Simulation summary

hcp Ir, -2% (0001) biaxial strain by SevenNet-0 (machine-learned potential) → strain energy 13.99 meV per atom, mean in-plane stress (negative in compression) -8.266 GPa
trigonal NbMoN$_{2}$ (space group P$\bar{3}$m1, No. 164), uniaxial [0001] strain of +1% by MACE-MPA-0 (machine-learned potential) → strain energy 2.448 meV per atom, σ (uniaxial, tension positive) 7.546 GPa
Sn4SSe5Te2 (space group P3m1), +3% biaxial strain in the (0001) plane, other dimensions held by PBE+D3(BJ) (remark: doubtful) → strain energy 14.06 meV per atom
InGaAl2P4 (space group R3m), -3% biaxial strain in the (0001) plane, other dimensions held by PET-OMAD-S (machine-learned potential) → strain energy 23.87 meV per atom, mean in-plane stress (negative in compression) -6.301 GPa
hexagonal BN (space group P$\bar{6}$m2, No. 187), uniaxial [11$\bar{2}$0] strain of +1.5% by DFT-LDA → strain energy 5.124 meV per atom, σ (uniaxial, tension positive) 12.37 GPa
trigonal Ta$_{5}$VC$_{6}$ (space group P$\bar{3}$m1, No. 164), uniaxial [11$\bar{2}$0] strain of +3% by PET-OMat-S (machine-learned potential) → strain energy 12.15 meV per atom, σ (uniaxial, tension positive) 11.79 GPa
trigonal Ti$_{8}$Al$_{4}$CN$_{3}$ (space group P$\bar{3}$m1, No. 164), -2% (0001) biaxial strain by CHGNet 0.3.0 (machine-learned potential) → strain energy 7.134 meV per atom, mean in-plane stress (negative in compression) -4.811 GPa
SiGeO4 (space group P21/c), +0.75% biaxial strain in the (001) plane by PET-OMat-S (machine-learned potential) → strain energy 1.273 meV per atom, mean in-plane stress (negative in compression) 3.023 GPa
AlN, (10$\bar{1}$0) plane strained biaxially by +1%, remaining dimensions unchanged by MEAM (force field) → strain energy 3.290 meV per atom, mean in-plane stress (negative in compression) 4.941 GPa
rhombohedral ordered Mg$_{0.25}$Cd$_{0.125}$Zn$_{0.625}$O (space group R3m, No. 160), -0.75% (0001) biaxial strain by SevenNet-0 (machine-learned potential) → strain energy 0.935 meV per atom, mean in-plane stress (negative in compression) -1.559 GPa
trigonal TaSiC$_{2}$ (space group P3m1, No. 156), +0.5% (0001) biaxial strain by AM05 → strain energy 0.753 meV per atom, mean in-plane stress (negative in compression) 2.095 GPa
tetragonal Sr$_{2}$ZnN$_{2}$ (space group I4/mmm, No. 139), +1% (001) biaxial strain by DFT (PBE) → strain energy 1.541 meV per atom, mean in-plane stress (negative in compression) 1.302 GPa